First-principles data

r²SCAN predicts that Li<sub>8</sub>ThSe<sub>6</sub> in R-3, No. 148 has a mean Bader atomic volume of lithium of 3.9 Å^3, a mean Bader atomic volume of thorium of 21.6 Å^3 and a mean Bader atomic volume of selenium of 42.5 Å^3.